Simulation summary

crystal; symmetry; system; functional; remark; result
AgCuZnGeTe4; No. 82; +1.5% biaxial strain parallel to (001), zero out-of-plane strain; MACE-MPA-0 (machine-learned potential); -; lowest zone-center optical phonon frequency (negative if imaginary) 41.83 cm-1
CdZn3SeTe3; No. 160; at a pressure of 8 GPa; r2SCAN+D4; -; "lowest zone-center optical phonon frequency (negative if imaginary) 19.10 cm-1; relative permittivity εr (electronic contribution, averaged over directions) 7.406; static refractive index n(0) averaged over directions 2.721"
MgCd2Zn5Se8; P3m1; -; r²SCAN; -; "lowest zone-center optical phonon frequency (negative if imaginary) 19.71 cm-1; lattice thermal conductivity (κxx + κyy + κzz)/3 at 300 K 5.904 W/(m·K); lattice contribution to the thermal conductivity normal to the c axis at 300 K 6.840 W/(m·K); phonon thermal conductivity along the c-axis at 300 K 4.034 W/(m·K); isotopically pure lattice thermal conductivity κ_pure at 300 K, averaged over x, y and z 6.147 W/(m·K)"
ZnNbF6; P312; +1.6% biaxial strain in the (0001) plane; r²SCAN; -; lowest zone-center optical phonon frequency (negative if imaginary) 94.60 cm-1
NbW2TiC4; No. 35; -; PET-OMat-S (machine-learned potential); -; lowest zone-center optical phonon frequency (negative if imaginary) 165.8 cm-1
1T-Gd2CCl2; -; -; SevenNet-l3i5+D3(BJ) (machine-learned potential); -; lowest zone-center optical phonon frequency (negative if imaginary) 70.31 cm-1
Cs2SrPb2Se4; No. 12; -1% isotropic strain within the (001) plane; r²SCAN; -; "lowest zone-center optical phonon frequency (negative if imaginary) 27.41 cm-1; relative permittivity εr (electronic contribution, averaged over directions) 5.446; static refractive index n(0) averaged over directions 2.334"
Ta2Co; No. 140; +2% biaxial strain parallel to (110), zero out-of-plane strain; PET-OMAD-S (machine-learned potential); -; lowest zone-center optical phonon frequency (negative if imaginary) 85.46 cm-1
Ni5Ag3; No. 65; keeping the Pd5Ag3 lattice; r²SCAN; doubtful: the run may have ended in a false, metastable or unconverged electronic or spin state; lowest zone-center optical phonon frequency (negative if imaginary) -150.8 cm-1
GaAl3BP5; No. 160; +2% isotropic strain within the (0001) plane; r²SCAN; -; lowest zone-center optical phonon frequency (negative if imaginary) 71.07 cm-1
SrMgCu2Ag2; No. 164; keeping the SrMgCu2Zn2 lattice; HSE06; -; lowest zone-center optical phonon frequency (negative if imaginary) 51.43 cm-1
PbSi2CGe2; P3m1; +3% biaxial strain in the (11-20) plane; PET-OMat-S (machine-learned potential); -; lowest zone-center optical phonon frequency (negative if imaginary) 57.38 cm-1
Ca2Sb2O7; No. 12; -; SevenNet-0 (machine-learned potential); -; lowest zone-center optical phonon frequency (negative if imaginary) 83.83 cm-1
C54 TiGe2; No. 70; -; PBEsol; -; lowest zone-center optical phonon frequency (negative if imaginary) 95.91 cm-1
Ba2ZrSnO6; Fm-3m; -; PET-MAD-S 1.6+D3(BJ) (machine-learned potential); -; "lowest zone-center optical phonon frequency (negative if imaginary) 91.23 cm-1; lattice thermal conductivity (κxx + κyy + κzz)/3 at 300 K 9.349 W/(m·K); isotopically pure lattice thermal conductivity κ_pure at 300 K, averaged over x, y and z 9.466 W/(m·K)"
Hf3Rh; Fm-3m; -; PET-OMat-S (machine-learned potential); -; lowest zone-center optical phonon frequency (negative if imaginary) 106.1 cm-1
MgCdHg2Se4; No. 6; -; HSE06; -; lowest zone-center optical phonon frequency (negative if imaginary) 23.44 cm-1
GeSnSTe; No. 12; -; r²SCAN; -; lowest zone-center optical phonon frequency (negative if imaginary) -105.7 cm-1
Be3ZnS2Se2; R3m; -4.5% biaxial strain in the (0001) plane; PBEsol; -; "lowest zone-center optical phonon frequency (negative if imaginary) 56.34 cm-1; relative permittivity εr (electronic contribution, averaged over directions) 6.239; static refractive index n(0) averaged over directions 2.498; refractive index difference ne − no 0.074"
Cu3Au-type Pt3Mg; -; -; PBEsol; -; lowest zone-center optical phonon frequency (negative if imaginary) 121.5 cm-1
Rb3LuBrCl5; No. 1; -; PBEsol; -; "lowest zone-center optical phonon frequency (negative if imaginary) 25.68 cm-1; relative permittivity εr (electronic contribution, averaged over directions) 2.598; static refractive index n(0) averaged over directions 1.612"
TaW3Ni2; No. 42; -; r²SCAN; -; lowest zone-center optical phonon frequency (negative if imaginary) 71.73 cm-1
In4Ga3AlP8; P-4m2; -; PBEsol; -; lowest zone-center optical phonon frequency (negative if imaginary) 43.34 cm-1
Sb2Se2Te; No. 160; uniaxially strained by -1% along [0001]; rVV10; -; lowest zone-center optical phonon frequency (negative if imaginary) 44.84 cm-1